| crystal | system | functional | binding energy of the Mo 3d5/2 photoemission line (zero at the Fermi level, calibrated using one measured line) [eV] | molybdenum 3d5/2 core-electron binding energy shift (ΔCEBE) from the same level in the substrate [eV] |
|---|---|---|---|---|
| half-monolayer (2×1) phase of O in triply coordinated sites on Mo(110) | surface Mo atom (bonded to O and 10 Mo, and to C of the adsorbate; 1.0 Å below the adsorbate-free surface's top heavy atom) beside intact adsorbed CO, coverage 0.89 per nm² | RPBE ΔSCF on r2SCAN+rVV10 geometries | 228.01 | 0.11 |